Calculated properties

Calculations on ScInAl2O6 (space group R32) (R32 order with 0% unlike pairs) with GGA-PBEsol yield a ρ_calc of 4.984 g/cm³, a mean nearest-neighbor separation of 1.964 Å, a lattice parameter a of 5.127 Å and a lattice parameter c of 27.20 Å. Calculations on SnCuO2 (space group P4mm) with PBE+D3(BJ) yield a ρ_calc of 5.909 g/cm³, a mean nearest-neighbor separation of 2.035 Å, a lattice parameter a of 3.858 Å, a lattice parameter c of 4.044 Å and a mean distance d_avg of the 4 nearest atoms from the Cu site of 1.960 Å.